DFT results

TASK on r2SCAN geometries gives GaAlAs$_2$:C (P-4m2, [C] = 3.4×10²⁰ cm⁻³, 3.12% of Ga sites) (ordered alloy, neutral dopants in a periodic supercell, undoped r2SCAN lattice parameters, without SOC) (remark: not checked against measurements) a calculated ⟨E⟩ − E$_v$ of the majority-spin impurity band in the bandgap of 1.28 eV, a calculated bottom of the majority-spin impurity band in the band gap, measured from the valence band maximum of 0.90 eV, a calculated E$_{top}$ − E$_{VBM}$ of the majority-spin in-gap impurity band of 1.39 eV, an electron occupancy of the in-gap impurity band in the majority-spin channel of 74 %, a C-projected weight of the in-gap impurity band (majority spin) of 22 % and an in-gap IB weight on the NN atoms of C (majority spin, ↑) of 38 %.
HSE06 on r2SCAN+rVV10 geometries gives 2H-MoTe$_2$:Br (P63/mmc, 6.25% Te-site substitution, [Br] = 1.6×10²¹ cm⁻³) (bulk, supercell with neutral dopants, fixed undoped r2SCAN+rVV10 lattice, Wyckoff site symmetry m, spin-orbit coupling omitted) (remark: not checked against measurements; another form is close in energy, and other methods may prefer it) a calculated ⟨E⟩ − E$_v$ of the majority-spin impurity band in the bandgap of 0.33 eV, a calculated bottom of the majority-spin impurity band in the band gap, measured from the valence band maximum of 0.10 eV, a calculated E$_{top}$ − E$_{VBM}$ of the majority-spin in-gap impurity band of 0.47 eV, an electron occupancy of the in-gap impurity band in the majority-spin channel of 100 %, a Br-projected weight of the in-gap impurity band (majority spin) of 4 % and an in-gap IB weight on the NN atoms of Br (majority spin, ↑) of 65 %.
TASK on r2SCAN geometries predicts that GaAlAs$_2$ (P-4m2) containing 1.4×10²¹ C atoms/cm³ in place of 12.5% of the Ga atoms (ordered alloy, neutral dopants in a periodic supercell, undoped r2SCAN lattice parameters, without SOC) (remark: not checked against measurements; its carriers are neither clearly free nor bound) has a calculated ⟨E⟩ − E$_v$ of the majority-spin impurity band in the bandgap of 1.31 eV, a calculated bottom of the majority-spin impurity band in the band gap, measured from the valence band maximum of 0.72 eV, a calculated E$_{top}$ − E$_{VBM}$ of the majority-spin in-gap impurity band of 1.46 eV, an electron occupancy of the in-gap impurity band in the majority-spin channel of 86 %, a C-projected weight of the in-gap impurity band (majority spin) of 22 % and an in-gap IB weight on the NN atoms of C (majority spin, ↑) of 40 %.
LAK on r2SCAN geometries predicts that 4H-SiC (P63mc) with Cd on 1.56% of the C sites (7.6×10²⁰ cm⁻³) (periodic array of neutral dopants, site beside 4 Si (hexagonal), at the undoped r2SCAN lattice, site symmetry 3m, no spin-orbit coupling) (remark: not checked against measurements) has a calculated ⟨E⟩ − E$_v$ of the majority-spin impurity band in the bandgap of 1.69 eV, a calculated bottom of the majority-spin impurity band in the band gap, measured from the valence band maximum of 1.42 eV, a calculated E$_{top}$ − E$_{VBM}$ of the majority-spin in-gap impurity band of 1.92 eV, an electron occupancy of the in-gap impurity band in the majority-spin channel of 100 %, a Cd-projected weight of the in-gap impurity band (majority spin) of 30 % and an in-gap IB weight on the NN atoms of Cd (majority spin, ↑) of 28 %.
TASK on r2SCAN+rVV10 geometries predicts that iodine-doped 2H-MoS$_2$ (P63/mmc) at a doping level of 7.7×10²⁰ atoms/cm³ (2.08% S-site substitution) (neutral dopants periodically arranged in the layered bulk, cell fixed to the undoped r2SCAN+rVV10 one, spin-orbit interaction omitted) (remark: not checked against measurements; its carriers are neither clearly free nor bound) has a calculated ⟨E⟩ − E$_v$ of the majority-spin impurity band in the bandgap of 1.10 eV, a calculated bottom of the majority-spin impurity band in the band gap, measured from the valence band maximum of 0.88 eV, a calculated E$_{top}$ − E$_{VBM}$ of the majority-spin in-gap impurity band of 1.21 eV, an electron occupancy of the in-gap impurity band in the majority-spin channel of 46 %, an I-projected weight of the in-gap impurity band (majority spin) of 10 % and an in-gap IB weight on the NN atoms of I (majority spin, ↑) of 54 %.
HSE06 on r2SCAN geometries gives In2O3 (Ia-3) with Re on 3.12% of the In sites (9.5×10²⁰ cm⁻³) (periodic array of neutral dopants, site beside 6 O, at the undoped r2SCAN lattice, site symmetry -3, no spin-orbit coupling) (remark: not checked against measurements) a calculated ⟨E⟩ − E$_v$ of the majority-spin impurity band in the bandgap of 1.33 eV, a calculated bottom of the majority-spin impurity band in the band gap, measured from the valence band maximum of 1.19 eV, a calculated E$_{top}$ − E$_{VBM}$ of the majority-spin in-gap impurity band of 1.39 eV, an electron occupancy of the in-gap impurity band in the majority-spin channel of 100 %, a Re-projected weight of the in-gap impurity band (majority spin) of 64 % and an in-gap IB weight on the NN atoms of Re (majority spin, ↑) of 20 %.